compound; symmetry; system; functional; remark; energy of substitution [eV]
Be1 Hg3 Te4; Amm2; substitutional gold impurity at the mercury site (site 2 of 2), 1 out of 12; r²SCAN; -; 0.59
Mg1 Ni1 Si3; C2/m; substitutional iron impurity at the nickel site, 1 out of 10; MACE-MPA-0 (machine-learned potential); -; 0.41
KNaLaNbO5; P4/nmm; Ru substituting for Nb, 1 in 4; optPBE-vdW; doubtful: it includes the strain energy of another functional's geometry; 7.37
Ir1 O2; P42/mnm; substitutional calcium impurity at the iridium site, 1 out of 8; HSE; -; -2.31